Calculated properties

[binary-encounter-Bethe (BEB) theory on G0W0 levels//ωB97X-D3(BJ)] gaseous PMe2(OtBu), name: (tert-butoxy)dimethylphosphine (remark: not checked against measurements): total ionization cross section at an incident electron energy of 10 eV = 0.328 Å², total ionization cross section at an incident electron energy of 12 eV = 0.987 Å², total ionization cross section at an incident electron energy of 15 eV = 3.11 Å², total ionization cross section at an incident electron energy of 20 eV = 8.49 Å², total ionization cross section at an incident electron energy of 30 eV = 16.2 Å², total ionization cross section at an incident electron energy of 50 eV = 22.4 Å²
[HSE06-D3//r²SCAN+rVV10] Ti(OiPr)4 adsorbed on fluorinated bixbyite Y2O3(111), with 3.1 bridging F per nm², non-dissociative adsorption, θ = 0.52 nm⁻² (remark: not checked against measurements): adsorption energy, defined as E(adsorbate/surface) − E(surface) − E(free adsorbate) = -3.52 eV
[rev-vdW-DF2] bare β-Ga2O3(010), ordered monolayer of the thiol C4H10S (R-SH → RS* + H*, R = butyl, H* on a surface anion) (remark: not checked against measurements; the uncoated surface has a lower, rebuilt form; a small difference, which magnifies errors): grafting energy per additional molecule between grafting densities of 1.46 and 2.91 nm⁻² (negative = favourable) = -2.1 eV, grafting energy per additional molecule between grafting densities of 2.91 and 4.37 nm⁻² (negative = favourable) = -1.5 eV
[PBEsol on r²SCAN geometries] single Co interstitial in amorphous SiOₓ, x = 1.5, cell average, taking the minimum-energy configuration from each cell (remark: not checked against measurements; the glass is a bond-switching model; this method may prefer other sites): (+/0) thermodynamic transition level above the valence band edge = 0.69 eV
[PBEsol on HSE06 geometries] m-hafnium oxide, Ta at the Hf position neighboring Sc at the Hf position, charge +1, spin 1/2, about C1 symmetry, nucleus: Hf with 7 O at 2.04 to 2.21 Å, 2.14 Å from the atom with the most spin (remark: the isotropic part lacks core polarization): ¹⁷⁷Hf isotropic hyperfine parameter a_iso = -13.1 MHz, axial part (A∥ − A_iso)/2 of the ¹⁷⁷Hf hyperfine tensor = -0.40 MHz
[transition-state theory on RPBE] a single Ni adatom at a close-packed step of fcc Co(100) (remark: the same calculation in r2SCAN+rVV10 missed its lab check on barriers): jump rate per path over the step edge to the lower terrace at 25 °C = 0.0074 s⁻¹, jump rate per path over the step edge to the lower terrace at 100 °C = 6.4 s⁻¹, jump rate per path over the step edge to the lower terrace at 250 °C = 14000 s⁻¹, jump rate per path over the step edge to the lower terrace at 400 °C = 1e+06 s⁻¹
[r²SCAN+rVV10] short-circuited capacitor of tetragonal P4mm PbTiO3(001) with O-terminated IrO2(110) electrodes, 11 cation planes thick, ending in PbO, rutile IrO2 strained to fit the film, single domain, planes counted from the interface that the polarization points away from (remark: not checked against measurements; an electrode reconstructed; an interface reacted): layer-resolved density of states at EF for cation layer 1 = 0.097 per eV per cation, layer-resolved density of states at EF for cation layer 2 = 0.012 per eV per cation, layer-resolved density of states at EF for cation layer 3 = 0.0025 per eV per cation, layer-resolved density of states at EF for cation layer 4 = 0.00043 per eV per cation, layer-resolved density of states at EF for cation layer 5 = 0.00011 per eV per cation, layer-resolved density of states at EF for cation layer 6 = 2.8e-05 per eV per cation
[transition-state theory with Eckart tunneling on PW6B95-D3(BJ)//ωB97X-D3(BJ)] gas-phase reaction SiH2Cl2 + CH3SH → SiH2ClSCH3 + HCl (remark: the same calculation in ωB97M-V missed its lab check on rates; part of the path wasn't followed, so the barrier may be higher): log10(k∞/cm³ molecule⁻¹ s⁻¹) at 100 °C = -27.2, log10(k∞/cm³ molecule⁻¹ s⁻¹) at 200 °C = -24.5, log10(k∞/cm³ molecule⁻¹ s⁻¹) at 300 °C = -22.6, log10(k∞/cm³ molecule⁻¹ s⁻¹) at 400 °C = -21.3
[PBEsol] Si(001)-(2×1) surface terminated with hydrogen except at the reaction site, band of the Ge-H stretch of GeH2 bonded to two Si (the lower in wavenumber of 2 such; one mode per cell) at the reacting site before the step Cl* + H* → HCl(g) (with both atoms from the first of two neighbouring top atoms that aren't dimerised (SiH-Cl and GeH-H); each site atom also has an outer H), slab model with a cell area of 2.4 nm² (remark: not checked against measurements): surface-normal component of the infrared intensity per cell = 4.5 km/mol
[r2SCAN] amorphous 1:3:6 indium-gallium-zinc oxide, 42 Zn atoms, non-defective cell, melt-quench realization 6 (remark: not checked against measurements; a learned potential made the glass): Zn 1s XPS binding energy shift from the all-Zn average (initial-state approximation, mean of the 37 sites coordinated to 4 O) = -0.01 eV, Zn 1s XPS binding energy shift from the all-Zn average (initial-state approximation, mean of the 4 sites coordinated to 5 O) = 0.00 eV
[LAK on r²SCAN geometries] non-crystalline In-Zn oxide of metal composition In:Zn = 5:1, In atom (bonded to 6 O; 2.57 Å from the defect) at interstitial H (charge +1; as a hydroxyl; nearest metals Zn at 2.5 Å, In at 2.6 Å, In at 2.6 Å, In at 3.0 Å and Zn at 3.2 Å) (remark: such values missed their lab check, which had only other elements; a learned potential made the glass): C_Q (e²qQ/h) of ¹¹⁵In = 228 MHz
[PBEsol on HSE06 geometries] wurtzite aluminum nitride (P63mc), Ti at the Al position neighboring Mg at the Al position, charge +1, spin 1/2, about Cs symmetry, nucleus: Al with 4 N at 1.87 to 1.91 Å, 1.91 Å from the atom with the most spin (remark: the isotropic part lacks core polarization): isotropic component of the aluminum-27 hyperfine interaction = -15.6 MHz, ²⁷Al anisotropic hyperfine constant b (A∥ = a + 2b) = 0.71 MHz
[r2SCAN] ordered In0.5Al0.5P (P-4m2), N interstitial defect: QTAIM charge of the N atom with the defect in the +1 charge state = -1.73 e, QTAIM charge of the N atom with the defect in the 0 charge state = -2.26 e, QTAIM charge of the N atom with the defect in the -1 charge state = -2.21 e
[rev-vdW-DF2] Ta(CH3)(NH)_ad on N-term. ε-TaN(10-11): sum of net atomic Bader charges over the adsorbate = -0.22 e, ΔΦ_ads at an area of 1.12 nm² per adsorbate = -0.17 eV, upper end of the adsorbate's harmonic vibrational spectrum = 3332 cm-1
[PBEsol] vacancy-compensated La-doped HfO2 (monoclinic, P21/c) with 6.25% La on cation sites and 1.56% vacancies on O sites, epitaxial constraint: polar phase (001), biaxial strain +3%, orientation of lowest energy for this phase, 1 SQS, Hf30La2O63 (remark: not checked against measurements): relative energy (polar Pca2_1 film = 0) = -89.9 meV per formula unit
[transition-state theory on RPBE//r²SCAN+rVV10] (0001) face of beta-Si3N4 carrying 6.0 OH and 6.0 NH groups per square nanometer, etch step (*N)2Si(OH)2 + H2O(g) → (*N)Si(OH)3 + *NH (H2O breaking the Si-N back bond; once the site has reacted with 1 H2O; the site also has a dative bond to *NH2), lateral cell size: 1.50 nm² (remark: r2SCAN+rVV10 missed its lab check on barriers; a higher saddle may lie on the way; includes the relief of any strain from the step before; the surface is metastable, as it has a lower form): log10 of the rate of passage through the TS in s⁻¹ per free site from the gas-phase reactant at 1 Torr and 25 °C = -15.6, log10 of the rate of passage through the TS in s⁻¹ per free site from the gas-phase reactant at 1 Torr and 250 °C = -8.2, log10 of the rate of passage through the TS in s⁻¹ per free site from the gas-phase reactant at 1 Torr and 600 °C = -4.2, decadic logarithm of the barrier-crossing rate constant in s⁻¹ from the adsorbed state at 25 °C = -11.7, decadic logarithm of the barrier-crossing rate constant in s⁻¹ from the adsorbed state at 250 °C = -1.4, decadic logarithm of the barrier-crossing rate constant in s⁻¹ from the adsorbed state at 600 °C = 4.1
[RPBE//r²SCAN+rVV10] GaN(10-10) with OH singly capping each uppermost Ga and H singly capping each uppermost N, at an adsorbed HF loading of 6.1 per nm², in-plane supercell area: 0.99 nm2 (remark: a rebuilt layer, which a real surface needn't reach): ΔV_vac relative to the unmodified surface, referenced to the bulk-like potential in the slab interior = -0.55 eV
[r2SCAN] diffusion of Ga along the fcc Cu Σ5 (210)[001] symmetric tilt GB (remark: this method missed its lab check): Ea along [001], with any defect formation energy included = 0.84 eV, Ea along [1-20], with any defect formation energy included = 0.86 eV
[r2SCAN] amorphous Ga-Zn oxide (Ga:Zn = 1:2), O atom (bonded to 2 Ga and 1 Zn; 3.54 Å from the defect) at interstitial H (charge -1; as a hydroxyl; nearest metals Zn at 2.5 Å, Zn at 2.6 Å, Ga at 2.7 Å, Zn at 2.7 Å and Ga at 2.7 Å) (remark: such values missed their lab check; a learned potential made the glass; metals trap two of the electrons, and in HSE06 such forms are almost never as stable as charge +1; includes a lasting rearrangement of the glass): ¹⁷O NMR quadrupolar coupling parameter C_Q = 4.84 MHz, asymmetry parameter η of the electric field gradient tensor = 0.52
[LC-ωPBE-D3(BJ)/SMD//B3LYP-D4] aqueous conversion of H3PO4 and AlCl2(NH2)(H2O) into NH3 and P(O)(OH)2(OAlCl2(H2O)), undissociated solutes at 1 mol L⁻¹ in pure water, no explicit solvent molecules (remark: checked against only a few measurements): ΔG_rxn at 25 °C = 4.9 kJ mol⁻¹
[r²SCAN molecular dynamics] pristine Mo(110), one impact of a neutral 50 eV Ar atom, polar angle of incidence 55°, impact parameters of 1.28 Å and 1.59 Å with respect to two first-layer Mo atoms, surface temperature 0 K, depth counted downward from the top host atom (remark: one trajectory, not a mean): projectile depth d(t = 104.7 fs) = -4.26 Å
[rev-vdW-DF2 on r²SCAN+rVV10 geometries] vitreous Na2Si2O5, one He atom, most favorable site in one cell, center to nearest glass atom 2.71 Å before insertion, shortest contact after insertion 2.72 Å for He–Na (remark: not checked against measurements; a learned potential made the glass): E_sol (vs. free gas, < 0 if bound) = -0.03 eV
[r²SCAN ΔSCF on r²SCAN+rVV10 geometries] hydroxylated anatase TiO2(001), with 4.7 terminal OH per nm², O atom (in ClMoO2; bonded to Mo; accepting an H bond from O) of the adsorbed product of the step O-H* + MoO2Cl2 → O-MoO2Cl* + HCl, coverage 0.78 per nm² (remark: not checked against measurements; the real surface's full reconstruction is left out; the product may have lower forms): O 1s binding energy minus that of O bonded to Mo in gaseous MoO2Cl2 = -1.65 eV, ΔBE_initial(O 1s) vs. O bonded to Mo in MoO2Cl2(g) = -0.11 eV
[r2SCAN] vacancy-compensated K-doped HfO2 (monoclinic, P21/c) with 6.25% K on cation sites and 4.69% vacancies on O sites, zero stress, one Hf30K2O61 special quasirandom structure (SQS) (remark: not checked against measurements): mean high-frequency relative permittivity = 4.39
[r²SCAN+rVV10] clean α-Al2O3(1-102) surface, C atom (bonded to 3 H and C; one of 2 alike) of intact adsorbed acetylacetone (enol), coverage = 0.82/nm2 (remark: at best metastable, as a reacted form is lower): C-H bond distance = 1.09 Å, length of the C–C bond = 1.47 Å, height along the surface normal, measured from the adsorbate-free slab's topmost heavy atom = 3.0 Å
[r²SCAN+rVV10] vitreous Zr2Al2O7, reaction Zr-O + H2 → Zr-H + H-O of one molecule with one Zr-O bond, single site chosen for a low-energy product: bond length 2 Å, Zr under attack bound to 6 O, departing O bound to 3 Zr with angles of 103° and 126° to that bond (remark: this method missed its lab check on reaction energies; a learned potential made the glass; other bonds change too; the search is unsure in glasses with a metal; the attacked bond doesn't fully break): ΔG of reaction at 25 °C, 1 bar per gas = 1.08 eV, ΔG of reaction at 400 °C, 1 bar per gas = 1.60 eV, ΔG of reaction at 900 °C, 1 bar per gas = 2.31 eV
[harmonic transition-state theory on optB88-vdW//rev-vdW-DF2] surface reaction CH3CH2I* → CH2CH2I* + H* over Rh(111) in the presence of 1.9 adsorbed acac groups per nm², 1.57 nm² cell, acac: acetylacetonate (remark: the same calculation in rev-vdW-DF2 missed its lab check on clean surfaces' barriers; any barrier to entering the layer is left out): log10 of the reactive sticking coefficient at 300 °C, neglecting site blocking by the layer = -2.2
[r²SCAN+rVV10] 5-atom Re nucleus on a Ta(110) substrate, most stable structure that is 3D or stands on the surface: minimum Re–Re distance within the cluster = 2.38 Å, shortest adsorbate–Ta(surface) distance = 2.49 Å, cluster net charge from Bader analysis = -2.44 e, cluster-projected net spin moment, Hirshfeld scheme = 0.7 μB, adhesion energy of the cluster to the support, without cluster relaxation energy (positive = attractive) = 19.83 eV
[r²SCAN on r²SCAN+rVV10 geometries] α-cristobalite SiO2(101) with 4.9 single silanols per nm², intact adsorbed RuCpEt(CO)2, coverage 0.61 per nm²: adsorbate-induced VL shift vs. the surface before adsorption = -0.53 eV
[TASK on r²SCAN geometries] InAs (F-43m) with Zr on 3.12% of the In sites (5.6×10²⁰ cm⁻³), periodic array of neutral dopants, at the undoped r2SCAN+rVV10 lattice, site symmetry 222, no spin-orbit coupling (remark: not checked against measurements; another form is close in energy, and other methods may prefer it; dopant states pin the Fermi level, so the carrier count is an estimate): centre energy of the second-lowest majority-spin Zr d band in the conduction band relative to Ev = 1.85 eV, bottom of the second-lowest majority-spin Zr d level in the conduction band above the valence band edge = 1.79 eV, E_top of the second-lowest majority-spin Zr d conduction-band level − E_VBM = 1.90 eV, zirconium (Zr) d level filling, second-lowest majority-spin level in the conduction band = 0.0 %, fraction on the zirconium atom of the second-lowest majority-spin Zr d level in the conduction band = 63 %
[r2SCAN] amorphous 3:2:1 indium-gallium-zinc oxide, In atom (bonded to 5 O; 3.63 Å from the defect) at interstitial H (charge +1; as a hydroxyl; nearest metals Ga at 2.5 Å, In at 2.6 Å, Ga at 2.6 Å, In at 2.7 Å and In at 2.8 Å) (remark: such values missed their lab check, which had only other elements; a learned potential made the glass): C_Q (e²qQ/h) of ¹¹⁵In = 298 MHz, asymmetry parameter η of the electric field gradient tensor = 0.45
[r²SCAN on HSE06 geometries] wurtzite zinc oxide (P63mc), Mg at the Zn position neighboring Ag at the Zn position, charge +1, spin 1, about C1 symmetry, nucleus: O with 1 Mg at 1.93 Å, 2 Zn at 1.98 to 2.00 Å and 1 Ag at 2.09 Å, 2.09 Å from the atom with the most spin (remark: the sign means little, as η is near 1): ¹⁷O CQ = 3.02 MHz